{"formula": "SnNi4SiO8", "sg": "F-43m, no. 216", "case": "under 4 GPa", "xc": "PBEsol+DMFT", "theoretical band gap [eV]": 3.67}